crystal & system & functional & remark & result \\
\hline
a-SiO$_2$ (4.1 OH/nm²) & reaction OH* + nPrCOOH → C4H7O2* + H2O (nPrCOOH = butanoic acid), 1.45 nm² cell & r2SCAN+rVV10 & one patch of a glass that a learned potential made; the slab has a lower form & d$_{TS}$(H–O) of the bond formed in the reaction 1.24 Å; d$_{TS}$(Si–O) of the bond formed in the reaction 1.83 Å; d$_{TS}$(O–H) of the bond cleaved in the reaction 1.15 Å; d$_{TS}$(Si–O) of the bond cleaved in the reaction 1.78 Å; lower bound on the magnitude of the imaginary vibrational frequency at the transition state 165 cm^-1; ZPE contribution to the energy of the transition state measured from the separated reactants -0.03 eV \\
amorphous Ta2O5 with 4.7 OH per nm² & reaction O-H* + Hf(OtBu)4 → O-Hf(OtBu)3* + tBuOH (Hf(OtBu)4 = tetrakis(tert-butoxo)hafnium), 1.27 nm² cell & r2SCAN+rVV10 & crowded by its periodic images; one patch of a glass that a learned potential made; the slab has a lower form & d$_{TS}$(H–O) of the bond formed in the reaction 1.29 Å; d$_{TS}$(Hf–O) of the bond formed in the reaction 2.08 Å; d$_{TS}$(O–H) of the bond cleaved in the reaction 1.16 Å; d$_{TS}$(Hf–O) of the bond cleaved in the reaction 2.11 Å; lower bound on the magnitude of the imaginary vibrational frequency at the transition state 286 cm^-1; ZPE contribution to the energy of the transition state measured from the separated reactants 0.01 eV \\
a-Al$_2$O$_3$ (7.2 OH/nm²) & reaction C11H19O2* + H* → Hthd at a full inhibitor layer of 2,2,6,6-tetramethyl-3,5-heptanedione (enol) (bound by Hthd + OH* → C11H19O2* + H2O; 1.8 per nm²), 1.11 nm² cell & r2SCAN+rVV10 & crowded by its periodic images; one patch of a glass that a learned potential made; the slab has a lower form & d$_{TS}$(H–O) of the bond formed in the reaction 0.98 Å; d$_{TS}$(O–H) of the bond cleaved in the reaction 2.29 Å; O-Al interatomic distance at the TS geometry (shorter of two bonds broken in the reaction) 1.86 Å; longer of the two scissile O–Al bond lengths in the TS geometry 3.34 Å; lower bound on the magnitude of the imaginary vibrational frequency at the transition state 137 cm^-1; ZPE contribution to the barrier height 0.00 eV \\
AlN(0001) with θ(NH$_2$) = 0.75 and θ(NH$_3$) = 0.25 per top-layer Al atom & reaction N-H* + MoO2(acac)2 → N-MoO(OH)(acac)2* (MoO2(acac)2 = bis(acetylacetonato)dioxomolybdenum), 1.00 nm² cell & r2SCAN+rVV10 & crowded by its periodic images; other bonds change too; the polar slab has an unscreened field & d$_{TS}$(H–O) of the bond formed in the reaction 1.09 Å; d$_{TS}$(Mo–N) of the bond formed in the reaction 1.96 Å; d$_{TS}$(N–H) of the bond cleaved in the reaction 1.45 Å; lower bound on the magnitude of the imaginary vibrational frequency at the transition state 181 cm^-1 \\
clean (111) surface of copper & reaction CH3O3S* + H2 → MeSO3H + H* at a full inhibitor layer of methanesulfonic acid (bound by MeSO3H → CH3SO3* + ½ H2; 5.4 per nm²), 1.48 nm² cell & r2SCAN+rVV10 & - & d$_{TS}$(H–O) of the bond formed in the reaction 1.28 Å; interatomic H–H distance at the TS for a bond that breaks 1.00 Å; smallest of the 3 scissile oxygen–copper bond distances at the transition state 2.08 Å; longest of the 3 scissile O–Cu bond lengths in the TS geometry 3.22 Å; lower bound on the magnitude of the imaginary vibrational frequency at the transition state 957 cm^-1; ZPE contribution to the energy of the transition state measured from the separated reactants 0.07 eV \\
amorphous Si$_3$N$_4$ with 4.3×10¹⁴ cm⁻² NH$_2$ and 4.3×10¹⁴ cm⁻² NH & reaction C2F3O2* + H2 → CF3COOH + H* at a full inhibitor layer of CF3COOH (bound by CF3COOH + NH2* → C2O2F3* + NH3; 3.4 per nm²), 1.16 nm² cell & r2SCAN+rVV10 & one patch of a glass that a learned potential made; the slab has a lower form & d$_{TS}$(H–O) of the bond formed in the reaction 1.29 Å; d$_{TS}$(H–Si) of the bond formed in the reaction 1.70 Å; interatomic H–H distance at the TS for a bond that breaks 0.94 Å; d$_{TS}$(O–Si) of the bond cleaved in the reaction 1.86 Å; lower bound on the magnitude of the imaginary vibrational frequency at the transition state 786 cm^-1; ZPE contribution to the energy of the transition state measured from the separated reactants 0.13 eV \\
hydroxylated wurtzite ZnO(0001), with 5.6 bridging OH per nm² & reaction OH* + aniline → NHPh* + H2O (surface group's replacement), 1.08 nm² cell & r2SCAN+rVV10 & the polar slab has an unscreened field & d(H–O) at the TS (bond formed) 1.18 Å; d(Zn–N) at the TS (bond formed) 2.01 Å; TS bond length of the N–H bond that is cleaved 1.34 Å; TS bond length r(Zn–O), shortest of 3 bonds broken in the reaction 1.98 Å; length of the longest of 3 scissile Zn–O bonds in the TS geometry 3.36 Å; lower bound on the imaginary vibrational wavenumber of the transition state 519 cm^-1 \\
disordered RuO$_2$/Ru(0001) with 3.8 OH nm⁻², a stand-in for ruthenium's native oxide & reaction OH* + Hacac → acac* + H2O (Hacac = acetylacetone (enol)), 1.57 nm² cell & r2SCAN+rVV10 & an unconfirmed saddle; one patch of a glass that a learned potential made & d$_{TS}$(H–O) of the bond formed in the reaction 1.68 Å; d$_{TS}$(Ru–O) of the bond formed in the reaction 2.45 Å; d$_{TS}$(O–H) of the bond cleaved in the reaction 1.00 Å; d$_{TS}$(Ru–O) of the bond cleaved in the reaction 1.92 Å; lower bound on the magnitude of the imaginary vibrational frequency at the transition state 32 cm^-1 \\
bare Mo(110) & reaction C5H7O2* + H2 → Hacac + H* at a full inhibitor layer of acetylacetone (enol) (bound by Hacac → C5H7O2* + ½ H2; 3.3 per nm²), 1.54 nm² cell & r2SCAN+rVV10 & - & d$_{TS}$(H–O) of the bond formed in the reaction 1.17 Å; interatomic H–H distance at the TS for a bond that breaks 1.08 Å; smallest of the 4 scissile carbon–molybdenum bond distances at the transition state 2.13 Å; longest of the 4 scissile C–Mo bond lengths in the TS geometry 2.47 Å; smallest of the 6 scissile oxygen–molybdenum bond distances at the transition state 2.16 Å; longest of the 6 scissile O–Mo bond lengths in the TS geometry 3.01 Å \\
amorphous HfO2 with 6.7 OH per nm², carrying the product of MoOCl4 → MoOCl3* + Cl* & reaction MoOCl3* + H2 → MoHCl3(OH)* (with further changes of bonds), 1.19 nm² cell & r2SCAN+rVV10 & one patch of a glass that a learned potential made; other bonds change too; the precursor's own reaction is doubtful; the reference surface relaxed to a lower form & d$_{TS}$(H–O) of the bond formed in the reaction 1.19 Å; d$_{TS}$(Mo–H) of the bond formed in the reaction 1.89 Å; interatomic H–H distance at the TS for a bond that breaks 1.11 Å; lower bound on the magnitude of the imaginary vibrational frequency at the transition state 1550 cm^-1 \\
TiN(111), with a full layer of O in the places of the next N, and H on one O in three & reaction butanal → C4H7O* + H* (by C-H scission), 0.93 nm² cell & r2SCAN+rVV10 & - & d$_{TS}$(H–O) of the bond formed in the reaction 1.11 Å; d$_{TS}$(C–O) of the bond formed in the reaction 1.50 Å; d$_{TS}$(C–H) of the bond cleaved in the reaction 1.67 Å; lower bound on the magnitude of the imaginary vibrational frequency at the transition state 465 cm^-1 \\
m-ZrO$_2$($\bar{1}$11) hydroxylated with 4.5 bridging OH nm⁻² & reaction O-H* + Hf(MeCp)2Me(OMe) → O-Hf(MeCp)2Me* + MeOH (Hf(MeCp)2Me(OMe) = methoxo(methyl)bis(methylcyclopentadienyl)hafnium), 1.33 nm² cell & r2SCAN+rVV10 & - & d$_{TS}$(H–O) of the bond formed in the reaction 1.17 Å; d$_{TS}$(Hf–O) of the bond formed in the reaction 2.08 Å; d$_{TS}$(O–H) of the bond cleaved in the reaction 1.24 Å; d$_{TS}$(Hf–O) of the bond cleaved in the reaction 2.47 Å; lower bound on the magnitude of the imaginary vibrational frequency at the transition state 748 cm^-1; ZPE contribution to the energy of the transition state measured from the separated reactants -0.03 eV \\